Computed values

rutile tin dioxide, Sn-site vacancy neighboring substitutional Sb on the Sn site, charge -2, spin 1/2, about C1 symmetry, nucleus: Sn with 6 O at 2.02 to 2.08 Å, 2.06 Å from the atom with the most spin; r2SCAN on HSE06 geometries (remark: not fully relaxed; the isotropic part lacks core polarization); isotropic ¹¹⁹Sn hyperfine coupling a 263 MHz; axial ¹¹⁹Sn hyperfine coupling b (A∥ = a + 2b) 5.44 MHz
GaN (gallium nitride), N-site vacancy neighboring substitutional Sn on the Ga site, charge +1, spin 1/2, about C1 symmetry, nucleus: Sn with 3 N at 2.10 to 2.13 Å, part of the defect, 3.04 Å from the atom with the most spin; PBEsol on HSE06 geometries (remark: the isotropic part lacks core polarization); isotropic ¹¹⁹Sn hyperfine coupling a -1466 MHz; axial ¹¹⁹Sn hyperfine coupling b (A∥ = a + 2b) -92.2 MHz
monoclinic hafnium oxide [No. 14], substitutional Y on the Hf site neighboring substitutional Sn on the Hf site, charge 0, spin 1/2, about C1 symmetry, nucleus: Sn with 6 O at 2.00 to 2.13 Å, part of the defect, 2.71 Å from the atom with the most spin; r2SCAN on HSE06 geometries (remark: the isotropic part lacks core polarization); isotropic ¹¹⁹Sn hyperfine coupling a 83.7 MHz; axial ¹¹⁹Sn hyperfine coupling b (A∥ = a + 2b) 4.67 MHz